Calculated properties

r2SCAN ΔSCF on r2SCAN+rVV10 geometries run on hydroxylated monoclinic HfO2(-111) surface (2.3 terminal OH/nm², 2.3 bridging OH/nm²), Hf atom (in C9H17HfN2O3; bonded to 2 N and 5 C, and to 2 O of the surface) of the adsorbed product of the step O-Hf(C5H5)(NMe2)2* + O3 → O-Hf(C5H5)(NMe2)(NMeCH2-OOOH)* (earlier: HfCp(NMe2)3 binds at O-H and loses NMe2 as HNMe2), adsorbed at a surface density of 0.76 × 10¹⁴ per cm² (remark: its lab check passed, but had no case like this; its calibration, in a metal, may not carry over; the product may have lower forms; less sure for a transition metal in a compound) finished: core-level Hf 4f7/2 binding energy (from the vacuum level of the adsorbate-free surface, calibrated to one measured line) = 21.21 eV